DFT results

- Ru thermal ALD process RuF5/NH3/H2 on Ru(0001), doses: 10 Pa for 2 s then 100 Pa for 10 s then 100 Pa for 10 s, with 5 s purges: a mean-field microkinetic model on optB88-vdW//rev-vdW-DF2 (worse than guessing on published processes) (remark: this model missed its lab check; self-limited growth) net areal density of Ru atoms added per cycle at 100 °C 1.4 atoms/nm², net areal density of Ru atoms added per cycle at 400 °C 0.74 atoms/nm²
- thermal ALD of RuSi on Ru/Si-terminated CsCl-type RuSi(110) from [RuCl2(CO)3]2, then SiH4, then H2, doses: 10 Pa for 2 s then 100 Pa for 10 s then 100 Pa for 10 s, with 5 s purges: a mean-field microkinetic model on r²SCAN+rVV10//rev-vdW-DF2 (worse than guessing on published processes) (remark: this model missed its lab check; growth from the precursor alone may be false; the model has no sink for the precursor's carbon, so any that stays limits growth; some by-products' volatility is assumed; self-limited growth, off the film's composition, with solid SiO2 favoured) net areal density of Ru atoms added per cycle at 100 °C 0.20 atoms/nm², net areal density of Si atoms added per cycle at 100 °C 0.31 atoms/nm²